DFT results

| Crystal | Space group | Theory | Remark | Mixing enthalpy with respect to Fm-3m LiF and Fm-3m NaF [meV per atom] |
|---|---|---|---|---|
| cubic ordered Na0.75Li0.25F | Pm-3m, cubic | PBE | doubtful: the cell and its end members may not have kept one structure | 46.10 |
| cubic ordered Na0.25Li0.75F | Pm-3m, cubic | PBE+D3 | - | 74.65 |